At the DFT (r2SCAN) level, rhombohedral V3Ru3Ga2 (space group No. 160) shows a lattice parameter along the a axis of 4.227 Å, a unit-cell edge length c of 20.73 Å, a theoretical density of 9.249 g/cm³, an avg. NN distance rNN of 2.564 Å and a shortest interatomic distance of 2.545 Å.